First-principles data

crystal & case & theory & remark & result \\
\hline
H-terminated Si(111) with one H per top-layer Si atom & etch step (*Si)GeHF2 + H2O(g) → *SiH + GeHF2(OH)(g) (H2O breaking the last Ge-Si back bond), cell area 1.15 nm² & transition-state theory on r²SCAN+rVV10 & this method missed its lab check on barriers & lg(r/s⁻¹) per free surface site at 25 °C, starting from the gas at a pressure of 1 Torr -23.4; lg(r/s⁻¹) per free surface site at 250 °C, starting from the gas at a pressure of 1 Torr -12.3; lg(r/s⁻¹) per free surface site at 600 °C, starting from the gas at a pressure of 1 Torr -6.2; base-10 logarithm of the forward rate constant in s⁻¹ at 25 °C, with the adsorbed state as the initial state -17.4; base-10 logarithm of the forward rate constant in s⁻¹ at 250 °C, with the adsorbed state as the initial state -4.7 \\
clean Si(001)-(2×1) with the top three layers replaced by Ge & reaction Ge2H6(g) → GeH3* + GeH3* (dissociative adsorption; the two halves go to facing atoms of two dimer rows) at whichever two nearby dimer atoms give the lowest path (bare Ge and bare Ge), surface supercell of 2.36 nm² & transition-state theory on HSE06-D3(BJ)//r²SCAN+rVV10 & r2SCAN+rVV10 missed its lab check on barriers & log rate (base 10, s⁻¹ per free site) with the gas at 1 Torr as the initial state, at 400 °C 2.1; log rate (base 10, s⁻¹ per free site) with the gas at 1 Torr as the initial state, at 600 °C 2.0; log rate (base 10, s⁻¹ per free site) with the gas at 1 Torr as the initial state, at 800 °C 2.0; log rate (base 10, s⁻¹ per free site) with the gas at 1 Torr as the initial state, at 1000 °C 2.0; base-10 logarithm of the rate constant (s⁻¹) at 400 °C, with the adsorbed state as the initial state 7.3; base-10 logarithm of the rate constant (s⁻¹) at 600 °C, with the adsorbed state as the initial state 8.4 \\
amorphous SiO$_{2}$ with a surface OH concentration of 4.1 × 10¹⁴ cm⁻² & etch step (*O)2Si(OH)2 + H2O(g) → (*O)Si(OH)3 + *OH (H2O breaking the Si-O back bond, with a neighbouring group of the surface as the proton's relay; once the site has reacted with 1 H2O), reaction site: Si, initial bonds to O: 1.61, 1.63, 1.63 and 1.63 Å, bond broken: 1.63 Å, cell area: 1.45 nm² & transition-state theory on HSE06-D3(BJ)//r²SCAN+rVV10 & r2SCAN+rVV10 missed its lab check on barriers; one patch of a glass that a learned potential made; one site of one small amorphous model; the surface is metastable, as it has a lower form & log10 of the rate of passage through the TS in s⁻¹ per free site from the gas-phase reactant at 1 Torr and 250 °C -10.8; log10 of the rate of passage through the TS in s⁻¹ per free site from the gas-phase reactant at 1 Torr and 600 °C -6.0; log10 of the forward rate constant (s⁻¹) at 25 °C, starting from the adsorbed reactant -19.8; log10 of the forward rate constant (s⁻¹) at 250 °C, starting from the adsorbed reactant -6.4; log10 of the forward rate constant (s⁻¹) at 600 °C, starting from the adsorbed reactant 0.6 \\
Ge(111) surface with each topmost Ge atom bonded to one H atom & etch step (*Ge)3GeH + H2O(g) → (*Ge)3Ge(OH) + H2(g) (H2O replacing H), in-plane cell area of 1.25 nm² & transition-state theory on HSE06-D3(BJ)//r²SCAN+rVV10 & r2SCAN+rVV10 missed its lab check on barriers & log10 of the rate of passage through the TS in s⁻¹ per free site from the gas-phase reactant at 1 Torr and 25 °C -25.0; log10 of the rate of passage through the TS in s⁻¹ per free site from the gas-phase reactant at 1 Torr and 250 °C -13.1; log10 of the rate of passage through the TS in s⁻¹ per free site from the gas-phase reactant at 1 Torr and 600 °C -6.6; log10 of the forward rate constant (s⁻¹) at 25 °C, starting from the adsorbed reactant -18.8 \\
β-Si3N4(0001) with 6.0 OH and 6.0 NH per nm² & etch step (*N)2(*NH)SiF + HF(g) → (*N)2SiF2···*NH2 (HF adding across the Si-N back bond (to *NH), with a neighbouring group of the surface as the proton's relay), 1.50 nm² cell & transition-state theory on HSE06-D3(BJ)//r²SCAN+rVV10 with a ωB97M-V cluster correction & r2SCAN+rVV10 missed its lab check on barriers; the surface is metastable, as it has a lower form & log10 of the rate of passage through the TS in s⁻¹ per free site from the gas-phase reactant at 1 Torr and 25 °C -11.9; log10 of the rate of passage through the TS in s⁻¹ per free site from the gas-phase reactant at 1 Torr and 250 °C -6.0; log10 of the rate of passage through the TS in s⁻¹ per free site from the gas-phase reactant at 1 Torr and 600 °C -2.8; log10 of the forward rate constant (s⁻¹) at 25 °C, starting from the adsorbed reactant -9.6; log10 of the forward rate constant (s⁻¹) at 250 °C, starting from the adsorbed reactant -0.3; log10 of the forward rate constant (s⁻¹) at 600 °C, starting from the adsorbed reactant 4.5 \\